Simulation summary

r2SCAN meta-GGA predicts that Pt4GaSi3 (Pm) has an imaginary part of the dielectric constant due to interband transitions at 0.5 eV of 16, an imaginary part of the dielectric constant due to interband transitions at 0.75 eV of 7.3, an imaginary part of the dielectric constant due to interband transitions at 1 eV of 6.5, an imaginary part of the dielectric constant due to interband transitions at 1.25 eV of 8.8, an imaginary part of the dielectric constant due to interband transitions at 1.5 eV of 11 and an imaginary part of the dielectric constant due to interband transitions at 2 eV of 15.
r2SCAN meta-GGA predicts that NiIrGe2 (Pmc21) has an EFG tensor eigenvalue V_zz for Ni of -1.85 ×10²¹ V/m², a quadrupole asymmetry parameter for nickel of 0.77, a magnitude of the Ni quadrupole coupling constant of 7.23 MHz and a frequency of the uppermost Ni NQR line of 3.96 MHz.
r2SCAN + SOC gives Li3BN2 (lithium nitridoborate) (P21/c) a valence-band spin splitting of 0.00 meV, a valence-band spin-splitting coefficient α of 0.00 eV Å, a spin-splitting energy ΔE (CB) of 0.00 meV and a coefficient α of the linear-in-k spin splitting in the conduction band of 0.00 eV Å.
r2SCAN+rVV10 predicts that NaPmSe2 (R-3m) has a V/N of 26.5 Å3/atom.
r2SCAN meta-GGA predicts that NiCuGa6 (Cmmm) has a Ni 3d orbital occupancy per atom of 8.9, an E_F-referenced center of mass of the occupied Ni 3d partial DOS of -2.48 eV, a Cu 3d orbital occupancy per atom of 9.6, an E_F-referenced center of mass of the occupied Cu 3d partial DOS of -4.20 eV, a Ga 4s orbital occupancy per atom of 1.1 and an E_F-referenced center of mass of the occupied Ga 4s partial DOS of -6.56 eV.
r2SCAN meta-GGA gives Pt8Si2B (C2/m) a worst-axis resistivity scaling figure of merit ρ_0 × λ of 12.1 ×10⁻¹⁶ Ω m².
r2SCAN meta-GGA predicts that KTl2F3 (Immm) has an electron effective mass for density of states calculations of 1.4 mₑ, an effective density of states at the conduction band edge at 300 K of 4.3e+19 cm⁻³, a ΔE to next CB of 0.49 eV, a hole effective mass of 0.92 mₑ, a hole DOS effective mass of 2.4 mₑ and a valence-band effective DOS at 300 K of 9.1e+19 cm⁻³.
r2SCAN+rVV10 gives CaLa2N (R-3m) a Fermi-level DOS projected onto Ca 3d orbitals (per eV per Ca atom) of 0.70, a Fermi-level DOS projected onto La 5d orbitals (per eV per La atom) of 0.75, a Fermi-level DOS projected onto La 4f orbitals (per eV per La atom) of 0.094 and a Fermi-level DOS projected onto N 2p orbitals (per eV per N atom) of 0.18.